DFT results

Formula; System; Theory; Remark; Mean harmonic wavenumber weighted by IR intensity [1/cm]
α-cristobalite SiO2(101) surface with 4.9 single silanol groups per nm²; "band of the C-C stretch of CH bonded to two C and Ru (mixed with the bend of CH bonded to two C and Ru; the higher in wavenumber of 2 such; 2 modes per cell) at the reacting site after the step O-H* + RuCpEt(CO)2 → O-Ru(C5H5)(CO)2* + C2H6, 1.6 nm² cell"; PBEsol; "such values missed their lab check in r2SCAN+rVV10; the product may have lower forms"; 1355